Simulation summary

| Crystal | Symmetry | Case | Theory | Remark | Principal component of the ¹⁰³Rh A tensor smallest in absolute value [MHz] | Rhodium-103 principal hyperfine constant of middle magnitude [MHz] | Largest-magnitude eigenvalue of the ¹⁰³Rh hyperfine tensor A [MHz] | Core-polarisation contribution to A<sub>iso</sub>(Rh-103) [MHz] |
|---|---|---|---|---|---|---|---|---|
| β-Si<sub>3</sub>N<sub>4</sub> | P6<sub>3</sub>/m, #176 | Rh interstitial, charge +1, spin 1, about S6 symmetry, nucleus: Rh with 6 N at 2.46 Å and 6 Si at 2.81 Å, part of the defect and with the most spin | HSE | transition-metal guests' couplings missed their lab check; the orbital term is left out, and may be large | 65.8 | 65.8 | 90.3 | 15.6 |